Calculated properties

We ran r²SCAN+D3(BJ)-ATM on MgCuP [No. 186] and found that its formation energy from the elements is -0.48 eV atom⁻¹.
When MnPt2Se6 [C2/m] is calculated with HSEsol, the calculated Eg is 0.00 eV.
When a Si atom occupying a Ge lattice site in Ba4GeP [No. 70] (site fraction 1/4) is calculated with r2SCAN, the electronic density of states near the Fermi level (within about 0.4 eV) is 0.522 states/eV per atom.
We ran PBEsol on La2YScO6 [No. 187] and found that its Γ-point frequency of the computational cell's topmost phonon branch is 640.6 cm^-1, its mixing enthalpy with respect to P-6m2 LaScO3 and P-6m2 LaYO3 is 15.98 meV per atom, its directionally averaged hole effective mass (harmonic mean) is 1.534 m_0, its isotropic shear modulus μ (Hill approximation) is 37.02 GPa, its polycrystalline Young's modulus (Hill) is 99.91 GPa and its C11 is 145.1 GPa.
We ran PBEsol on a Cl atom occupying a C lattice site (site 1 of 2) in Ta4AlC3 MAX phase (16.7% Cl substitution) and found that its electronic density of states near the Fermi level (within about 0.4 eV) is 0.358 states/eV per atom.
When a La atom occupying a Hf lattice site in Hf4Co7Ge6 [No. 229] (site fraction 1/8) is calculated with HSE12s, the electronic density of states near the Fermi level (within about 0.4 eV) is 0.435 states/eV per atom.
When a Mn atom occupying a Ni lattice site in LaNi2Al5 [No. 71] (site fraction 1/8) is calculated with PBEsol, the substitution energy E_sub is 1.63 eV.
When Zn2Sn2GeO8 (100) [No. 12] (d_slab = 5.2 Å) is calculated with AM05, the E_vac − E_CBM is 4.62 eV.
We ran vdW-DF-cx on a freestanding sheet of SnPO3F [No. 14] (1L nanosheet) and found that its ionization potential is 6.71 eV.
We ran BEEF-vdW on an Au atom occupying a Zn lattice site (site 3 of 3) in Sr2Pd3CuZn4 [No. 115] (12.5% Au substitution) and found that its electronic density of states near the Fermi level (within about 0.4 eV) is 0.390 states/eV per atom.
We ran r2SCAN on neutral Cu on the Al site in Cu2InAlSSe3 [No. 1] (40-atom supercell, referenced to the pure elements) and found that its E_f is 2.31 eV.
When YAu2Ga2 [No. 129] is calculated with PBEsol, the cell volume per atom is 19.2 Å³/atom.